Simulation summary

compound & symmetry & case & experiment & method & remark & result \\
\hline
LaAlP2O6 & R-3m & - & - & DFT-PBEsol & - & theoretical smallest valence-to-conduction band gap at the same k-point 2.885 eV \\
C3Cl3N3 & C2/c & at 4 GPa & - & rMS-RPBEl & - & theoretical smallest valence-to-conduction band gap at the same k-point 4.021 eV \\
InScMgSiO6 & R3 & - & - & HSE12s & - & theoretical smallest valence-to-conduction band gap at the same k-point 5.570 eV \\
Al7P5As2 & I-4m2 & - & - & hybrid DFT (HSE06) & - & theoretical smallest valence-to-conduction band gap at the same k-point 2.233 eV \\
BiOF (bismuth oxide fluoride) & R-3m & - & BiOF (P4/nmm): band gap 3.6 eV (approximate value) & QSGW & - & theoretical smallest valence-to-conduction band gap at the same k-point 5.218 eV \\
FeAsSe & P2_1/c & - & band gap 0.6 eV (arsenopyrite type, ceramic, thermal gap, from resistivity at 600-900 K, resistivity vs temperature) & DFT (r2SCAN) & - & theoretical smallest valence-to-conduction band gap at the same k-point 0.726 eV \\
C4H9N & P2_1/c & +2.25% shear strain between [100] and [010] & - & HSE06+D3 & doubtful: the cell may not be fully relaxed & theoretical smallest valence-to-conduction band gap at the same k-point 5.610 eV; reciprocal of the direction-averaged inverse hole effective mass 3.394 m0 \\
TiBa2GeO6 & P4/mmm & on the lattice of Ba2ZrGeO6 & - & GW (G0W0@HSE06) & - & theoretical smallest valence-to-conduction band gap at the same k-point 3.889 eV; median energy of optical transitions 9.371 eV \\